We ran HSE06 hybrid DFT on Mg2CaAs2 (P-3m1) and found that its enthalpy of formation is -1.07 eV atom⁻¹. We ran PBEsol+DMFT at 600 K with J = 0.35 eV and a fixed double counting on CrH2 (I4/mmm) (j: 0.35, double counting: fixed, bands: pbesol, kelvin: 600) and found that its spectral weight on magnetic ions normalised to the total at the poorer edge of the DMFT energy gap, assigned 0 if there is no gap or a broad band sets it is 0.00 %.